Computed values

Compound; Symmetry; System; Method; Result
Mg2SnGeO4; Cm; -3% uniaxial strain along [100]; rev-vdW-DF2; "longest distance from Ge to its first shell of neighbours 2.279 Å; mean transverse strain 0.929 %"
monoclinic Ni₄SiTi₃; Pm; -; PET-OMat-S (machine-learned potential); formation energy -0.5 eV/atom